Calculated properties

r2SCAN+D3(BJ) predicts that Sn2TiS2Se4 in P-3m1 (-1.5% biaxial strain in the (0001) plane) (remark: without LO-TO splitting) has a highest optical phonon frequency at Γ of 327 cm^-1.

r2SCAN gives tetragonal Ga2Al2B3As7 in I-4m2 a mean atomic volume of 18.7 A^3/atom.

optPBE-vdW predicts that tetragonal RbK3O2 (rubidium potassium oxide) in P-4m2 has a ΔEf of -1.20 eV/atom.

r2SCAN gives Sr3Mg2CoO6 in C2 a mean atomic volume of 15.2 A^3/atom.

LDA predicts that monoclinic AlGa3P2Sb2 in C2 (-1% (100) biaxial strain) has an elastic strain energy of 1.696 meV/atom and a mean in-plane stress σ∥ (positive = tensile) of -1.175 GPa.

HSE06 predicts that monoclinic MgY2F8 (magnesium yttrium fluoride) in C2/m (uniaxial strain ε = +3% along [010]) has a computed bandgap of 9.49 eV.

vdW-DF gives rhombohedral CdCN2 in R-3m a ΔEf of -0.13 eV/atom.

r2SCAN+D3(BJ) gives Sb2S2Te in R-3m (+1.5% biaxial strain in the (0001) plane) a lattice parameter a of 4.079 Å, a lattice parameter c of 28.23 Å, a volumetric mass density of 5.328 g/cc, a mean NN distance of 2.786 Å, a shortest Sb–neighbor distance in the first coordination shell of 2.698 Å and a first-shell Sb bond distance (max.) of 2.698 Å.

vdW-DF predicts that monoclinic WP2 has a mean density of states in a window of roughly ±0.2 eV centred on EF of 0.298 states/eV per atom.

WC predicts that tetragonal Pt-Ni compound PtNi5 in P4/mmm (using the CoNi5 cell parameters) has a magnetic moment of 0.55 Bohr magnetons per atom.

GFN1-xTB (tight binding) predicts that trigonal B5AlP4As2 in P3m1 (remark: without LO-TO splitting) has a highest optical phonon frequency at Γ of 918 cm^-1.

SevenNet-l3i5 (machine-learned potential) gives tetragonal Mo-Co-Ga compound MoCo6Ga in P4/mmm a bulk modulus K of 186 GPa.

PBEsol predicts that cubic Co-Al compound CoAl2 in Fm-3m has a mean atomic volume of 14.7 A^3/atom.

rVV10 predicts that tetragonal BiSbOS2 in P4/nmm (-1.5% (001) biaxial strain) (remark: without LO-TO splitting) has a highest optical phonon frequency at Γ of 469 cm^-1.

vdW-DF3-opt2 predicts that Mg2Rh4ZnSi in P4/mmm has a mean density of states in a window of roughly ±0.2 eV centred on EF of 0.307 states/eV per atom.

r2SCAN gives MgCd4Se2Te3 in I-4m2 a directionally averaged hole effective mass (harmonic mean) of 0.289 mₑ.

r2SCAN gives tetragonal Sc-Al compound Sc2Al in I4/mmm an ab-plane ρ × λ of 13.02 10⁻¹⁶ Ω m² and a ρλ figure of merit for c-axis transport of 16.14 10⁻¹⁶ Ω m².

PBEsol gives monoclinic Cs2Au2Te5Se in C2 a directionally averaged hole effective mass (harmonic mean) of 0.336 mₑ, an isotropic shear modulus μ (Hill approximation) of 7.06 GPa, a polycrystalline Young's modulus (Hill) of 18.61 GPa, a highest phonon frequency at q = 0 for the cell used in the calculation of 186.9 cm^-1, an E_mix (ref. CsAuSe3 and CsAuTe3, both C2/c) of 5.428 meV/atom and a VRH Poisson's ratio of 0.318.

WC predicts that tetragonal Ba2Ca3Bi2O2 (barium calcium bismuth oxide) in P-4m2 has a directionally averaged hole effective mass (harmonic mean) of 0.192 mₑ and a highest phonon frequency at q = 0 for the cell used in the calculation of 426.3 cm^-1.

vdW-DF2 predicts that rhombohedral SrZrN2 (strontium zirconium nitride) in R-3m (+2.4% (0001) biaxial strain) has a mean atomic volume of 16.2 A^3/atom.

TASK predicts that tetragonal Li2BaSnO4 (lithium barium tin oxide) in I-42m (remark: doubtful) has a directionally averaged hole effective mass (harmonic mean) of 1.715 mₑ.

PBEsol predicts that B4NP2Sb in P3m1 has a ΔEf of 0.13 eV/atom.

r2SCAN gives Pb4GeSn3 in Cmm2 (remark: without LO-TO splitting) a highest optical phonon frequency at Γ of 189 cm^-1.

r2SCAN gives monoclinic Sn6SiGe5 in Cm a highest phonon frequency at q = 0 for the cell used in the calculation of 366.1 cm^-1 and an E_mix (ref. SnGe and SnSi, both Imm2) of -1.267 meV/atom.